Task: estimate the DFT-HSE06 result for Ni3Fe in Pmmn (-1% biaxial strain in the (001) plane).
Answer: computed E_gap 0.0 eV

Task: estimate the DFT-PBEsol result for orthorhombic ordered In₀.₄Ga₀.₆P in Imm2, no. 44 (biaxial ε∥ = +0.8%, (100) plane).
Answer: computed E_gap 0.9 eV
Experimentally, In0.4Ga0.6P (alloy, F-43m) has a band gap of 1.85 eV (approximate; 30-35 nm film made by In ion implantation of GaP(111) and annealing).

Task: estimate the DD-RSH-CAM result for Bi2LaInO6 in R3.
Answer: computed E_gap 4.8 eV

Q: What does HSEsol give for TiTaSTe3 in P3m1?
A: The computed E_gap is 0.0 eV.

Task: estimate the HSE12s result for tetragonal SrYFe₂O₅ in P4/mmm, no. 123.
Answer: computed E_gap 0.0 eV

Q: What does HISS give for Hf2WV2Se10 in P-3m1?
A: The computed E_gap is 0.0 eV.

Task: estimate the vdW-DF-cx result for tetragonal Ba₂FeF₆ in I4/mmm, no. 139 (ferromagnetic).
Answer: computed E_gap 0.0 eV

Q: What does DFT-HSE06 give for Zn4HgSeTe4 in P1 (+0.8% biaxial strain in the (001) plane)?
A: The computed E_gap is 1.5 eV.

Task: estimate the r2SCANh result for orthorhombic ordered In₀.₄Ga₀.₆As in Imm2, no. 44.
Answer: computed E_gap 0.8 eV
Experiment gives In0.4Ga0.6As (alloy, F-43m) a band gap of 0.9 eV (polycrystal, direct, n-type, extrapolated to 0 K, optical absorption).

Q: What does DFT-HSE06 give for cubic Cs₂CrBr₆ in Fm3̄m, no. 225 ([110] axis strained uniaxially by +3%)?
A: The computed E_gap is 0.0 eV.

Q: What does DFT-HSE06 give for Sc4RhCo2Hg in R-3m (-1.2% biaxial strain in the (0001) plane)?
A: The computed E_gap is 0.0 eV.

Task: estimate the DFT-HSE06 result for trigonal CsLiZrF₆ in P312, no. 149 (+3% biaxial (0001) strain at constant perpendicular cell length).
Answer: computed E_gap 9.1 eV

Q: What does PBEsol+DMFT give for orthorhombic Ti₅In in Cmmm, no. 65?
A: The computed E_gap is 0.0 eV.

Task: estimate the r2SCAN-L result for orthorhombic InAl₇N₂P₆ in Pmm2, no. 25.
Answer: computed E_gap 0.0 eV

Q: What does PBE0-1/3 give for triclinic GeC₂N₂Se₂ in P1̄, no. 2?
A: The computed E_gap is 3.9 eV.

Task: estimate the sX-LDA result for CsBe4As3 in P4/mmm.
Answer: computed E_gap 0.9 eV

Task: estimate the DFT-HSE06 result for hexagonal VPd₃ in P6₃/mmc, no. 194 (biaxial ε∥ = +1.5%, (0001) plane).
Answer: computed E_gap 0.0 eV

Task: estimate the DFT-PBEsol result for trigonal In₄Bi in P3̄m1, no. 164 ([0001]–[112̄0] shear strain: +3.6%).
Answer: computed E_gap 0.0 eV

Task: estimate the optB88-vdW result for In5AsSb4 in R3m (+3% biaxial strain in the (0001) plane).
Answer: computed E_gap 0.0 eV

Q: What does DFT (LDA) give for monoclinic Ca₂Co₂N₃ in C2/m, no. 12?
A: The computed E_gap is 0.0 eV.

Task: estimate the DFT (LDA) result for rhombohedral Cd₂SiGeO₆ in R3, no. 146.
Answer: computed E_gap 2.0 eV

Q: What does DFT (LDA) give for HfZr2Ge2 in P3m1?
A: The computed E_gap is 0.0 eV.

Q: What does MS-PBEl give for monoclinic SbTeSe₄ in C2/c, no. 15 (biaxial ε∥ = +1.5%, (001) plane)?
A: The computed E_gap is 0.0 eV.

Task: estimate the DFT-HSE06 result for orthorhombic Mo₂VReTe₈ in Imm2, no. 44 (biaxial ε∥ = -1%, (010) plane).
Answer: computed E_gap 1.0 eV